DFT results

| Formula | Space group | Case | Functional | Remark | Result |
|---|---|---|---|---|---|
| Ti2Ru | I4/mmm | Ti-site Mo (Mo_Ti), 1 out of 18 | GGA-PBEsol | - | density of states within about 0.4 eV of the Fermi energy 0.865 states/eV per atom |
| Cu21Si2Ge | Immm | - | vdW-DF2 | doubtful: it includes the strain energy of another functional's geometry | formation energy 0.16 eV/atom |
| Nb6WPd | I4/mmm | - | MACE-MPA-0 (machine-learned potential) | - | formation energy -0.06 eV/atom |
| Co4ZnGa3 | P4/mmm | neutral Ga antisite on the Co site (Ga_Co) (next to 4 Ga and 4 Zn), calculated in a cell of 32 atoms | LDA | - | density of states within about 0.4 eV of the Fermi energy 0.587 states/eV per atom; largest on-site spin moment 0.001 μ_B |